Crystal, Symmetry, Theory, N(E) within ~0.4 eV of EF [states/eV per atom]
C2Si, P3m1, PBE, 0.128